Calculations on InP2N3 (space group Cm) with PET-OMAD-S (machine-learned potential) yield a lowest optical phonon at the zone centre (negative if imaginary) of 148.0 cm⁻¹.

Calculations on NbP (space group I41md) (-1% biaxial strain in the (001) plane) with PBE yield a lowest optical phonon at the zone centre (negative if imaginary) of 180.1 cm⁻¹.

With MACE-MPA-0 (machine-learned potential), we obtain for AlZnScO4 (space group R3m, no. 160) (-2% biaxial strain parallel to (0001)) a lowest optical phonon at the zone centre (negative if imaginary) of 105.2 cm⁻¹.

With LDA, we obtain for AuCu3-type Sn3Y (lattice fixed to that of YPb3) a lowest optical phonon at the zone centre (negative if imaginary) of 55.98 cm⁻¹.